{"formula": "Li3In2CoO6", "sg": "C2/m", "xc": "LAK", "remark": "doubtful", "directionally averaged hole effective mass (harmonic mean) [m_0]": 4.548}
{"formula": "MgZnSi2N4", "sg": "P21", "case": "+1.6% uniaxial strain along [100]", "xc": "PBE+D3", "remark": "doubtful", "directionally averaged hole effective mass (harmonic mean) [m_0]": 1.254}
{"formula": "cubic PbSnHfZrO6", "sg": "F-43m, cubic", "case": "lattice parameters set to PbSnHfTiO6 values", "xc": "vdW-DF2", "directionally averaged hole effective mass (harmonic mean) [m_0]": 0.420}
{"formula": "LuYIn2O6", "sg": "P3m1", "case": "at 9 GPa", "xc": "DFT-PBEsol", "remark": "doubtful", "directionally averaged hole effective mass (harmonic mean) [m_0]": 0.903}
{"formula": "rhombohedral GaS", "sg": "R-3m, rhombohedral", "case": "(0001) biaxial strain, ε_∥ = +2.4%, ε_⊥ = 0", "xc": "PBE+D3(BJ)", "directionally averaged hole effective mass (harmonic mean) [m_0]": 0.344, "energy difference ΔE with respect to the unstrained lattice [meV atom⁻¹]": 9.379, "half-trace of the in-plane stress tensor (compression negative) [GPa]": 2.938}
{"formula": "Ge2As2Te5", "sg": "P-3m1", "case": "-0.8% biaxial strain in the (0001) plane", "xc": "rSCAN", "remark": "doubtful: the gap is so narrow that the bands may be inverted", "directionally averaged hole effective mass (harmonic mean) [m_0]": 0.069}
{"formula": "monoclinic Sc3SbSe3Te3", "sg": "Pm, monoclinic", "xc": "DFT (LDA)", "directionally averaged hole effective mass (harmonic mean) [m_0]": 0.319}
{"formula": "tetragonal TiSi3C4", "sg": "P-4m2, tetragonal", "xc": "optB86b-vdW", "directionally averaged hole effective mass (harmonic mean) [m_0]": 0.670}
{"formula": "trigonal CdBi4Te7", "sg": "P-3m1, trigonal", "xc": "revPBE", "directionally averaged hole effective mass (harmonic mean) [m_0]": 0.174}
{"formula": "monoclinic SnWO5", "sg": "Pm, monoclinic", "case": "+0.5% (001) biaxial strain", "xc": "DFT-PBE", "remark": "doubtful: the gap is so narrow that the bands may be inverted", "directionally averaged hole effective mass (harmonic mean) [m_0]": 2.201}
{"formula": "BiSnSbS4", "case": "sheet", "xc": "DFT-PBEsol", "remark": "doubtful", "directionally averaged hole effective mass (harmonic mean) [m_0]": 0.878}
{"formula": "open-framework Si (Si24)", "sg": "Cmcm", "case": "-1.2% uniaxial strain along [010]", "measured": "unstrained Si (diamond, Fd-3m): hole mass 0.5 m_e (298 K)", "xc": "DFT-PBE", "directionally averaged hole effective mass (harmonic mean) [m_0]": 0.299, "energy difference ΔE with respect to the unstrained lattice [meV atom⁻¹]": 1.754, "uniaxial stress (+ tensile, − compressive) [GPa]": -2.100}
{"formula": "SiO2", "sg": "P6222", "case": "-3% uniaxial strain along [1-100]", "xc": "DFT-PBEsol", "remark": "doubtful", "directionally averaged hole effective mass (harmonic mean) [m_0]": 2.401}
{"formula": "In3AlN4", "sg": "Pm", "case": "+1.5% biaxial strain in the (100) plane", "xc": "DFT-PBEsol", "directionally averaged hole effective mass (harmonic mean) [m_0]": 0.164, "energy difference ΔE with respect to the unstrained lattice [meV atom⁻¹]": 5.119, "half-trace of the in-plane stress tensor (compression negative) [GPa]": 4.084}
{"formula": "monoclinic KInP2S7", "sg": "C2, monoclinic", "case": "+3% (010) biaxial strain", "xc": "DFT-r2SCAN", "directionally averaged hole effective mass (harmonic mean) [m_0]": 1.240, "energy difference ΔE with respect to the unstrained lattice [meV atom⁻¹]": 5.527, "half-trace of the in-plane stress tensor (compression negative) [GPa]": 0.908}
{"formula": "Y2Sc2GaN5", "sg": "R3m", "xc": "DFT (LDA)", "directionally averaged hole effective mass (harmonic mean) [m_0]": 0.592}
{"formula": "rhombohedral CuSbOS", "sg": "R3m, rhombohedral", "xc": "DFT-PBEsol", "remark": "doubtful", "directionally averaged hole effective mass (harmonic mean) [m_0]": 0.534}
{"formula": "orthorhombic Pb2LaNbO6", "sg": "Pmm2, orthorhombic", "case": "under uniaxial strain of -2% in the [001] direction", "xc": "DFT-PBE", "remark": "doubtful", "directionally averaged hole effective mass (harmonic mean) [m_0]": 0.961}
{"formula": "8H-ZnS", "measured": "ZnS (phase not stated): hole mass 0.58 m_e (300 K, zincblende and wurtzite not distinguished)", "xc": "DFT (LDA)", "directionally averaged hole effective mass (harmonic mean) [m_0]": 0.363}
{"formula": "orthorhombic Sr2SnTiO6", "sg": "Pmm2, orthorhombic", "xc": "rSCAN", "remark": "doubtful", "directionally averaged hole effective mass (harmonic mean) [m_0]": 1.144}
{"formula": "tetragonal Ge5HfN8", "sg": "I-4, tetragonal", "xc": "DFT-PBE", "remark": "doubtful", "directionally averaged hole effective mass (harmonic mean) [m_0]": 1.003}
{"formula": "WSe3", "sg": "P4/ncc", "xc": "PW91", "directionally averaged hole effective mass (harmonic mean) [m_0]": 1.135}
{"formula": "orthorhombic BaPbTi2O6", "sg": "Pmm2, orthorhombic", "case": "-1.5% (001) biaxial strain", "xc": "DFT-PBE", "directionally averaged hole effective mass (harmonic mean) [m_0]": 0.847}
{"formula": "InGa2P3", "sg": "P3m1", "case": "+1.5% biaxial strain in the (0001) plane", "xc": "WC", "directionally averaged hole effective mass (harmonic mean) [m_0]": 0.174}